Simulation summary

- orthorhombic TiSi₂ (titanium disilicide) [Immm, no. 71]: PBE+SOC D(E) averaged from about 0.2 eV below to about 0.2 eV above E_F 0.457 states/eV per atom, ⟨v_F⟩ 5.970 10⁵ m/s
- trigonal CuNi [P-3m1, no. 164], on the lattice of NiPt: DFT-PBEsol D(E) averaged from about 0.2 eV below to about 0.2 eV above E_F 1.310 states/eV per atom, ⟨v_F⟩ 2.315 10⁵ m/s, DOS spin polarization near E_F -68.54 %, maximum site-projected spin moment 0.560 μ_B, free-carrier plasma energy averaged over all directions 5.246 eV, in-plane Drude plasma frequency 5.431 eV
- monoclinic NbTaN [Cm, no. 8], +4.5% biaxial strain in the (001) plane: DFT-PBEsol D(E) averaged from about 0.2 eV below to about 0.2 eV above E_F 0.415 states/eV per atom, strain energy E_s 71.92 meV/atom, average in-plane stress (tensile positive) 19.02 GPa
- orthorhombic VMoTi₂Si₄ [Pmm2, no. 25]: DFT-r2SCAN D(E) averaged from about 0.2 eV below to about 0.2 eV above E_F 0.548 states/eV per atom
- In2NS [R-3m]: PBE+rVV10L D(E) averaged from about 0.2 eV below to about 0.2 eV above E_F 0.247 states/eV per atom, ⟨v_F⟩ 9.190 10⁵ m/s
- tetragonal NbTiN₂ [P4/mmm, no. 123]: DFT-PBEsol D(E) averaged from about 0.2 eV below to about 0.2 eV above E_F 0.462 states/eV per atom, energy per atom referenced to the C2/m structure 10.76 meV/atom
- tetragonal Cu₂Co [I4/mmm, no. 139]: DFT-PBEsol D(E) averaged from about 0.2 eV below to about 0.2 eV above E_F 0.815 states/eV per atom, ⟨v_F⟩ 3.581 10⁵ m/s, DOS spin polarization near E_F -61.30 %, maximum site-projected spin moment 1.594 μ_B
- cubic Hg₂SrNa [Fm-3m, no. 225]: WC D(E) averaged from about 0.2 eV below to about 0.2 eV above E_F 0.854 states/eV per atom, ⟨v_F⟩ 5.499 10⁵ m/s
- trigonal ZnMnAsBr [P3m1, no. 156], at 4 GPa: DFT-PBEsol D(E) averaged from about 0.2 eV below to about 0.2 eV above E_F 0.452 states/eV per atom, ⟨v_F⟩ 3.865 10⁵ m/s, DOS spin polarization near E_F -32.15 %, maximum site-projected spin moment 3.752 μ_B
- orthorhombic NiFeB₂ [Imma, no. 74]: revPBE D(E) averaged from about 0.2 eV below to about 0.2 eV above E_F 0.416 states/eV per atom, DOS spin polarization near E_F -41.43 %, maximum site-projected spin moment 0.824 μ_B
- Nb3Rh [Pm-3n]: TPSS D(E) averaged from about 0.2 eV below to about 0.2 eV above E_F 0.755 states/eV per atom
- tetragonal CuS (copper(II) sulfide) [P4₂/mmc, no. 131]: revPBE D(E) averaged from about 0.2 eV below to about 0.2 eV above E_F 0.420 states/eV per atom, ⟨v_F⟩ 5.827 10⁵ m/s